Simulation summary

surface reaction Si3H8(ads) + I(ads) → SiH3SiH2SiH2(ads) + HI(ads) on Si-terminated TiSi(210) (lattice parameters b < c < a) by RPBE//rev-vdW-DF2 (remark: not checked against measurements; an adsorbate has partly split) → ΔrE for separately adsorbed species 0.71 eV